Calculated properties

formula, space group, system, theory, remark, result
D022 vanadium trialuminide(1 0 0) slab, -, 5.6 Å thick layer, GGA-PBEsol, -, ⟨dNN⟩ 2.641 Å; slab thickness d between the centres of the outermost atoms 3.886 Å; shortest interatomic distance d_min 2.564 Å
Sc4Ni6SiGe, P-3m1, -, PET-OMat-S (machine-learned potential), -, formation energy from the elements -0.69 eV atom⁻¹
La-Au-Ag compound La3Au2Ag3, P-62m, -, optPBE-vdW, -, density of states within about 0.2 eV of the Fermi energy 0.811 states/eV per atom
Ta-Ru-Co-Zn compound TaRuCoZn, F-43m, "(1 1 0) surface, 4.2 Å thick layer", r2SCAN+rVV10, doubtful, density of states within about 0.2 eV of the Fermi energy 0.867 states/eV per atom